Computed values

With RPBE//rev-vdW-DF2, we obtain for the reaction Ti(N(CH3)2)3(Cp)* + H* → Ti(N(CH3)2)2(Cp)* + HN(CH3)2* on Al-terminated γ-TiAl(110) (remark: this method puts whole depositions too far uphill) a reaction energy (each species adsorbed separately) of -0.97 eV.
Calculations on the reaction NH3* → NH2* + H* on Mo(110) precovered with 12.5 NH per nm² (1.12 nm² cell) with rev-vdW-DF2 (remark: not checked against measurements) yield a reaction energy (each species adsorbed separately) of -0.46 eV.
With rev-vdW-DF2//r²SCAN+rVV10, we obtain for the etch step (*Si)2SiCl2 → the surface without it + SiCl2(g) (SiCl2 leaving; once the site has reacted with 1 HCl) on (111) surface of silicon with one H atop every top-layer Si atom (1.15 nm² supercell) (remark: not checked against measurements) a reaction energy (to the adsorbed products, before desorption) of 2.22 eV.
Calculations on the reaction TiCp(NH)Cl2* → Ti(HCl)CpNCl* on N/Ti-terminated TiN(100) with RPBE//rev-vdW-DF2 (remark: this method puts whole depositions too far uphill) yield a reaction energy (each species adsorbed separately) of 2.45 eV.
Calculations on the reaction Si-N + NH3 → Si-NH2 + H-N of one molecule with one Si-N bond in a-SiCN:H with 39 at.% H (modeled as Si36N22C28H54) (one representative bond, length 1.72 Å, reacting Si center with 2 N and 2 C neighbors, departing N with 3 Si at 113° and 121° relative to the bond) with PBE0-D3(BJ) on r²SCAN+rVV10 geometries (remark: the same calculation in r2SCAN+rVV10 missed its lab check on reaction energies; the glass is a bond-switching model; other bonds change too; the attacked bond doesn't fully break) yield a reaction energy (from the free gas and the empty glass, negative if favourable) of 1.40 eV.
With optB88-vdW//rev-vdW-DF2, we obtain for the reaction Sc(Me-amd)Cp2* + H* → Sc(Me-amd)(Cp)* + CpH* on Al/Sc-terminated Al3Sc(111) (Me-amd: N,N'-dimethylacetamidinate) (remark: this method puts whole depositions too far uphill) a reaction energy (each species adsorbed separately) of -0.22 eV.
With rev-vdW-DF2//r²SCAN+rVV10, we obtain for the etch step *WF3 + *F → WF4(g) (the W is an adatom, and takes F from the terrace) on W(110) with 8.0 F per nm² on its terrace (1.13 nm² cell) (remark: not checked against measurements) a reaction energy (to the adsorbed products, before desorption) of 0.13 eV.
Calculations on the reaction CH2C* → CH2* + C* on Ni/Si-terminated NiSi(111) with r²SCAN+rVV10//rev-vdW-DF2 (remark: not checked against measurements; the surface itself rearranges) yield a reaction energy (each species adsorbed separately) of 0.21 eV.
Calculations on the reaction HCOOH* → HCO* + OH* on Ir(111) with r²SCAN+rVV10//rev-vdW-DF2 (remark: not checked against measurements) yield a reaction energy (each species adsorbed separately) of 0.00 eV.
Calculations on the reaction [C6H6N]* + Hf(NMe2)4 → NMe2* + [C6H6N]Hf(NMe2)3 (Hf(NMe2)4 = tetrakis(dimethylamido)hafnium) at a full inhibitor layer of aniline (bound by aniline + OH* → C6H6N* + H2O; 4.2 per nm²), less one molecule per cell, on Cu2O(100) with a bridging OH density of 5.6 nm⁻², as a model of the native oxide on Cu (surface cell area 1.43 nm²) with r²SCAN+rVV10 (remark: not checked against measurements; the separated products may be too high) yield a reaction energy (from the separated reactants to the separated products) of 1.20 eV.
With ωB97M-V//r²SCAN+rVV10 with a CCSD(T) cluster correction, we obtain for the reaction O-SiH(NMe2)2* + H2O → O-SiH(NMe2)(OH)* + HNMe2 (co-reactant's ligand exchange; following O-H* + SiH(NMe2)3 → O-SiH(NMe2)2* + HNMe2; the grafted Si is bonded to one O of the surface) on amorphous SiO2 with 4.1 OH per nm² (1.45 nm² cell) (remark: not checked against measurements; one patch of a glass that a learned potential made; the by-product is still bonded) a reaction energy (from the separated reactants to the adsorbed products, before desorption) of -0.43 eV and a desorption energy of the gaseous product of 0.18 eV.
Calculations on the surface reaction SiHCl(a) → SiCl(a) + H(a) on the Si termination of TiSi(210) (unit cell axes b < c < a) with RPBE//rev-vdW-DF2 (remark: not checked against measurements) yield a reaction energy (each species adsorbed separately) of 0.29 eV.
With r²SCAN+rVV10, we obtain for the reaction BH3(g) → BH2* + H* (dissociative adsorption; BH2 goes to the C atom and H to the Si atom) at an atom of a step's edge and the lower terrace's nearest (bare C and bare Si) on H-precovered 4H-SiC(0001) surface with bilayer steps, bare only where the reaction needs open sites (2.62 nm² supercell) (remark: not checked against measurements) a reaction energy (from the separated reactants to the product) of -3.85 eV.
Calculations on the reaction Ru(C6H6)(chd)* → Ru(cyclo[CCHCHCHCHCH])(chd)* + H* on Ru(10-15) (chd: 1,3-cyclohexadiene) with optB88-vdW//rev-vdW-DF2 (remark: this method puts whole depositions too far uphill) yield a reaction energy (each species adsorbed separately) of -1.95 eV.
With r²SCAN+rVV10//rev-vdW-DF2, we obtain for CNC(CH3)(O)NC* → CNC(CH3)NC* + O* on Ni(111) (remark: not checked against measurements) a reaction energy (each species adsorbed separately) of -1.32 eV.
Calculations on CCCCC* → CCCC* + C* on Al/Rh-terminated RhAl(110) with optB88-vdW//rev-vdW-DF2 (remark: not checked against measurements) yield a reaction energy (each species adsorbed separately) of 0.98 eV.